{"formula": "α-cristobalite SiO₂(101) surface with 4.9 single silanol groups per nm²", "case": "O atom (in C6H20HfN3O3Zr; bonded to H and Hf; accepting an H bond from O) of the adsorbed product of the step Hf-O-H* + Zr(NMe2)4 → Hf-O-Zr(NMe2)3* + HNMe2 (earlier: HfCl4 binds at O-H and loses Cl as HCl, then H2O replaces the grafted group's Cl with OH, releasing HCl (three times)), at a coverage of 0.61/nm²", "xc": "r2SCAN ΔSCF on r2SCAN+rVV10 geometries", "remark": "its lab check passed, but had no case like this; the product may have lower forms", "binding energy Eb of the oxygen 1s level with respect to the vacuum level of the surface without adsorbates (calibrated to one measured line) [eV]": 537.93, "O 1s CLS relative to the substrate component [eV]": -0.05, "initial-state component of the O 1s binding energy shift with respect to the substrate line [eV]": 0.02, "screening component of the substrate-referenced oxygen 1s binding-energy shift [eV]": -0.07}
{"formula": "tetragonal PTO", "sg": "P4mm", "case": "Cr substituting for Pb", "xc": "r²SCAN", "nearest-neighbor Cr-O distance (charge state +3) [angstrom]": 1.55, "displacement of Cr from the lattice site in charge state +3 [angstrom]": 0.93, "nearest-neighbor Cr-O distance (charge state +1) [angstrom]": 1.86, "displacement of Cr from the lattice site in charge state +1 [angstrom]": 0.76, "nearest-neighbor Cr-O distance (charge state 0) [angstrom]": 1.96, "displacement of Cr from the lattice site in charge state 0 [angstrom]": 1.25}
{"formula": "LaCu₂Sn₂", "sg": "P4/nmm", "case": "crystal structure from r2SCAN", "xc": "r2SCAN + Boltzmann transport with a constant mean free path", "remark": "this method missed its lab check", "295 K ordinary Hall coeff. (low field, B along a, − for electrons, + for holes) [×10⁻¹⁰ m³/C]": 3.44, "ordinary Hall coefficient R0 in the low-field limit (T = 295 K, H ∥ c, negative for electrons) [×10⁻¹⁰ m³/C]": 4.11, "ordinary ⟨RH⟩ (295 K, B → 0, orientation average) [×10⁻¹⁰ m³/C]": 3.66}
{"formula": "EtCp* → cyclo[C(CHCH₃)CHCHCHCH]* + H* on Ir(111)", "xc": "RPBE//rev-vdW-DF2", "barrier height from the adsorbed reactant to the transition state [eV]": 0.56}